When an excess Ge atom in non-crystalline Si$_4$O$_5$N$_2$ (charge +1, Fermi level at the gap centre, ⟨lowest-energy site⟩ averaged over the simulation cells) is calculated with r²SCAN+rVV10 on r²SCAN geometries (remark: not checked against measurements; a learned potential made the glass; charge or spin leaves the guest in some cells), the solution energy with bulk germanium as the reference state is 1.78 eV and the dissolution energy with respect to a free Ge atom is -2.28 eV.